DFT results

bare Cu(111) slab, tricarbonyl(trimethylenemethane)ruthenium adsorbed on a full inhibitor layer of trichloro(propyl)silane (bound by Si(nPr)Cl3 → SiC3H7Cl2* + Cl*; 2.0 per nm²), less one molecule per cell,, lateral cell area: 1.48 nm² by r2SCAN+rVV10 => shortest distance from the molecule's C to the surface's Cu 2.06 Å, z-position of the precursor Ru relative to the top heavy atom of the undisturbed layer -1.8 Å, net molecular charge in the adsorbed state (Bader partitioning) -0.58 e